DFT results

| Formula | Symmetry | Theory | Electron occupation of the 5p subshell per barium atom | Normalized first moment of the occupied Ba 5p projected density of states about EF [eV] | Electron occupation of the 3d subshell per nickel atom | Normalized first moment of the occupied Ni 3d projected density of states about EF [eV] |
|---|---|---|---|---|---|---|
| Ba5Ni | Cm, no. 8 | r2SCAN meta-GGA | 6.0 | -14.53 | 9.2 | -1.26 |